DFT results

At the RPBE level, URuAl(0001) surface in P-62m shows an adsorption energy of Cl by RPBE of -2.33 eV, an adsorption energy of OH by RPBE of -1.64 eV and an adsorption energy of Cl less that of OH by RPBE of -0.69 eV.
According to RPBE, Ti2VB2C2(10-17) surface in R3m has an adsorption energy of Cl by RPBE of -1.34 eV, an adsorption energy of OH by RPBE of -1.04 eV and an adsorption energy of Cl less that of OH by RPBE of -0.30 eV.
At the RPBE level, MgBi(0001) surface in R-3m shows an adsorption energy of Cl by RPBE of -0.62 eV.
According to RPBE, Co2Al9(1 1 1) surface in P21/c has an adsorption energy of Cl by RPBE of -1.64 eV, an adsorption energy of OH by RPBE of -1.43 eV and an adsorption energy of Cl less that of OH by RPBE of -0.21 eV.
At the RPBE level, the (001) surface of Hf2Ti2NbSn3 in C2/m (remark: relaxed again to a volume 9% larger than its try's) shows an adsorption energy of Cl by RPBE of -2.24 eV, an adsorption energy of OH by RPBE of -2.03 eV and an adsorption energy of Cl less that of OH by RPBE of -0.21 eV.
According to RPBE, D022 niobium trialuminide(1 1 2) surface has an adsorption energy of Cl by RPBE of -1.32 eV, an adsorption energy of OH by RPBE of -0.82 eV and an adsorption energy of Cl less that of OH by RPBE of -0.50 eV.
According to RPBE, Ti4MoSn3(0001) surface in P-31m has an adsorption energy of Cl by RPBE of -2.16 eV, an adsorption energy of OH by RPBE of -2.12 eV and an adsorption energy of Cl less that of OH by RPBE of -0.03 eV.
At the RPBE level, L10 MgIn(1 0 1) surface (remark: relaxed again to a volume 8% larger than its try's) shows an adsorption energy of Cl by RPBE of -1.47 eV.
At the RPBE level, Ni4As5(0001) surface in P-6m2 shows an adsorption energy of Cl by RPBE of -0.12 eV.
At the RPBE level, CoBe7Al4(10-11) surface in R-3m shows an adsorption energy of Cl by RPBE of -1.44 eV, an adsorption energy of OH by RPBE of -1.57 eV and an adsorption energy of Cl less that of OH by RPBE of 0.14 eV.
At the RPBE level, the (010) surface of NiPd2As2 in Ibam shows an adsorption energy of Cl by RPBE of -0.07 eV.
According to RPBE, the (301) surface of Ni6SnGe3Si2 in Pmn21 has an adsorption energy of Cl by RPBE of -1.18 eV, an adsorption energy of OH by RPBE of -1.01 eV and an adsorption energy of Cl less that of OH by RPBE of -0.17 eV.
According to RPBE, NiBe3Al2(0001) surface in R-3m has an adsorption energy of Cl by RPBE of -1.61 eV, an adsorption energy of OH by RPBE of -1.81 eV and an adsorption energy of Cl less that of OH by RPBE of 0.20 eV.
At the RPBE level, BeAlB(1 1 0) surface in F-43m shows an adsorption energy of Cl by RPBE of -1.71 eV.